When the (100) surface of PbO2 in Pnma (16.3 Å film) is calculated with MS-B86bl, the WF is 6.78 eV.
When a MgSc3Ru2(110) slab in P4/mmm (film thickness 6.8 Å) is calculated with r²SCAN, the WF is 3.91 eV.
When a LaTi2Ga4(100) slab in I4/mmm (film thickness 13.7 Å) is calculated with r²SCAN, the WF is 4.35 eV.
When an In3Te(11-20) slab in R-3m (film thickness 6.2 Å) is calculated with GGA-PBEsol, the WF is 4.00 eV.
We ran r2SCAN+SOC on the (001) surface of Li2CuSn2 in I41/amd (9.6 Å film) and found that its WF is 3.86 eV.
We ran DFT-LDA on a MnFe2Ni3(100) slab in C2/m (film thickness 7.4 Å) and found that its WF is 4.17 eV.
We ran r²SCAN on a HgP2(11-20) slab in P63/mmc (film thickness 6.6 Å) and found that its WF is 5.03 eV.
When a (11-20) film of IrB (about 14 Å thick, with Ru for the outermost Ir) is calculated with r²SCAN, the WF is 4.81 eV.